Calculated properties

When Al2CO (R-3m) is calculated with HSE06, the computed smallest direct gap is 1.766 eV.
We ran PBEsol+D3(BJ) on Ba2OHI (P1) (remark: doubtful: it includes the strain energy of another functional's geometry) and found that its energy relative to the C2/m order is 50.96 meV/atom.